Calculated properties

| compound | space group | system | method | work function [eV] |
|---|---|---|---|---|
| ordered Zr0.5Ti0.5As | R3m, no. 160 | (11-20) surface, 5.5-Å-thick slab | MS-B86bl | 4.0 |
| FeN2 | Pnnm | (010) surface, 6.8 Å film | DFT (r2SCAN) | 4.0 |
| HfTaTi2Se8 | Cm, no. 8 | sheet, 1L | r2SCAN+D3(BJ) | 5.2 |
| SrNi4P2 | P42/mnm, no. 136 | (001) surface, 8.7-Å-thick slab | DFT (PBEsol) | 3.7 |